Task: estimate the r2SCAN+rVV10//rev-vdW-DF2 result for the reaction SiHI3* → SiI3* + H* on Si-terminated IrSi(011) (axes b < a < c) (remark: the same calculation in rev-vdW-DF2 missed its lab check; the path may rise further; it probably has a faster way to split; only an estimate, as no saddle converged; a reactant or product has no intact minimum; further bonds break past the saddle).
Answer: energy of the activated complex relative to the reactant in the gas phase -1.02 eV

Task: estimate the RPBE ΔSCF on r2SCAN+rVV10 geometries result for an O atom (bonded to Ru) of intact adsorbed RuO4 on bare W(110) (coverage 0.88 per nm²) (remark: its lab check passed, but had no case like this; partly dissociated, with a bond stretched by over 18%; at best metastable, as a reacted form is lower; a charge-transfer final state, so the main line may lie higher).
Answer: O 1s core-electron binding energy (CEBE) from EF on a scale anchored to one measured line 530.07 eV

Q: What does HSE06 give for Ge on Al's site next to interstitial H in α-Al2O3 in R-3c (charge +1, spin 1/2, about C1 symmetry, nucleus: Ge with 5 O at 1.82 to 2.14 Å, part of the defect and with the most spin) (remark: this charge is never the stable one; the isotropic part lacks core polarization)?
A: The ⁷³Ge isotropic HF parameter a is -1413 MHz and the anisotropic ⁷³Ge hyperfine coupling constant b (A∥ = a + 2b) is -7.65 MHz.

Q: What does r2SCAN+rVV10 give for the reaction [C4H9S]* + Mo(MeCp)(CO)2(NO) → [C4H9S]Mo(MeCp)(CO)(NO)* + CO (Mo(MeCp)(CO)2(NO) = dicarbonyl(methylcyclopentadienyl)(nitrosyl)molybdenum) at a full inhibitor layer of butanethiol (bound by BuSH → C4H9S* + ½ H2; 5.6 per nm²), less one molecule per cell, on bare TiN(100) surface (1.78 nm² cell) (remark: an unconfirmed saddle; other bonds change too; the reference layer relaxed to a lower form)?
A: The Bader charge of the reacting S atom at the transition state is -0.56 e, the Bader charge of the reacting Mo atom at the transition state is 1.64 e and the Bader charge of the reacting C atom at the transition state is 0.96 e.

Task: estimate the CCSD(T)//ωB97X-D3(BJ) result for the F-loss channel forming C2H3⁻ in DEA to gaseous C2H3F (parent molecule: fluoroethylene) (remark: not checked against measurements).
Answer: thermochemical reaction threshold ΔE(0 K) 4.61 eV

Q: What does r²SCAN give for a Zn atom (neighbours O at 1.92, 2.00 and 2.01 Å; H at 1.75 Å; nearest metal In at 2.96 Å; 1.75 Å from the defect) at interstitial H (charge -1; as H on metal; nearest metals Zn at 1.7 Å, In at 2.1 Å, Zn at 2.9 Å, Ga at 3.0 Å and In at 3.2 Å) in amorphous InGaZnO4 (remark: such values missed their lab check; a learned potential made the glass; usually not the lowest form at this charge; includes a lasting rearrangement of the glass; the sign means little, as η is near 1)?
A: The ⁶⁷Zn quadrupole coupling C_Q (eQV_zz/h) is 27.1 MHz and the η (EFG) is 1.

Q: What does r²SCAN give for substitutional Cl on the Al site at the Σ3 (112)[1-10] symmetric tilt grain boundary of CsCl-type NiAl (substituting for Al 3.6 Å from the boundary plane, one solute atom per 0.80 nm²) (remark: not checked against measurements)?
A: The ΔE_seg from a substitutional site in bulk NiAl (negative = attractive) is -0.03 eV.

Q: What does ωB97M-V//ωB97X-D3(BJ) give for the gas-phase dissociation PH2(SiH3)⁻ → PH(SiH3)⁻ + H (remark: not checked against measurements; the ion is at best metastable)?
A: The D(0 K) is 1.00 eV.

Task: estimate the r2SCAN+rVV10 result for a free-standing (011) film of 8 cation layers cut from polar orthorhombic (Pca21) HfO2 (polar axis c, with 1 × (O added as a peroxide) on each face per 37 Å² cell) (remark: not checked against measurements; it may have no barrier to the lower form; only metastable).
Answer: average bond length of 3-fold coordinated O at the negative polar surface 2.12 Å, mean Bader charge on O atoms coordinated to 3 cations on the negatively poled surface -1.31 e, mean bond length of peroxide O bound to 2 cations (at the polarization's negative face) 2.18 Å and mean Bader charge of peroxide O bound to 2 cations (at the polarization's negative face) -0.68 e

Q: What does PBE0-D3(BJ)//ωB97X-D3(BJ) give for the gas-phase dissociative electron attachment e⁻ + SiBr(NMe2)2 → Si(NMe2)2 + Br⁻ (remark: not checked against measurements)?
A: The thermochemical reaction threshold ΔE(0 K) is -0.85 eV.

Task: estimate the rev-vdW-DF2//r2SCAN+rVV10 result for the reaction O-AlMeCl* + H2O + H2O → O-AlCl(OH)* + CH4 + H2O (co-reactant's ligand exchange; following O-H* + AlMe2Cl → O-AlMeCl* + CH4; the grafted Al is bonded to one O and one OH of the surface) on hydroxylated (101) surface of α-cristobalite SiO2, 4.9 OH nm⁻², all single silanols (1.63 nm² cell) (remark: r2SCAN+rVV10 missed its lab check on barriers).
Answer: activation barrier from the adsorbed state 1.00 eV, ETS relative to separated reactants -0.60 eV, reverse reaction barrier relative to the adsorbed product state 1.70 eV and energetic span δE, max(Ej − Ei) with state j after state i, desorption included 1.61 eV

Q: What does ωB97M-V//ωB97X-D3(BJ) give for IrOF4⁻(g) → IrOF3(g) + F⁻(g) (remark: not checked against measurements)?
A: The D(0 K) is 3.81 eV.